First-principles data

HSE06 hybrid DFT run on Cu2CdSiS2Te2 (C2), +2% uniaxial strain along [001] finished: minimum optical phonon frequency ω_min at the Γ point (imaginary modes negative) = 52.74 cm^-1
DFT (PBEsol) run on tetragonal K1 Mg2 Rb1 Sb2 (P4mm) finished: minimum optical phonon frequency ω_min at the Γ point (imaginary modes negative) = 68.39 cm^-1
PET-OMAD-S (machine-learned potential) run on Pt2CoAl3 (P4/mmm), +1.5% uniaxial strain along [110] finished: minimum optical phonon frequency ω_min at the Γ point (imaginary modes negative) = 54.22 cm^-1
SevenNet-l3i5 (machine-learned potential) run on trigonal C2 Mo3 N3 Ta2 (P3m1) finished: minimum optical phonon frequency ω_min at the Γ point (imaginary modes negative) = 62.92 cm^-1
PET-MAD-S 1.6 (machine-learned potential) run on trigonal Ga3 Pt2 (P-3m1) finished: minimum optical phonon frequency ω_min at the Γ point (imaginary modes negative) = 72.78 cm^-1
rVV10 run on rhombohedral Mg1 O8 Pt3 (R-3m) finished: minimum optical phonon frequency ω_min at the Γ point (imaginary modes negative) = 123.3 cm^-1
PET-OMat-S (machine-learned potential) run on orthorhombic Ge4 Mo1 Ni2 Si4 W1 (C222), in the Ti2MoWGe4Si4 lattice (remark: doubtful: the cells may differ in a second way, such as a distortion that only some of them made, so their differences needn't come from the stated change) finished: minimum optical phonon frequency ω_min at the Γ point (imaginary modes negative) = -88.73 cm^-1
PET-OMAD-S (machine-learned potential) run on Sc3GaAl3Ge2 (P-62m) finished: minimum optical phonon frequency ω_min at the Γ point (imaginary modes negative) = 76.49 cm^-1